Computed values

With rev-vdW-DF2, we obtain for an isolated hafnium adatom on Ru(0001) at full hydrogen coverage of the fcc hollows (remark: the same calculation in r2SCAN+rVV10 missed its lab check on barriers; the adatom is metastable, as it's lower once it enters or rearranges the surface; it may sink or react before it hops) a hopping diffusion barrier in the easiest direction of 0.540 eV.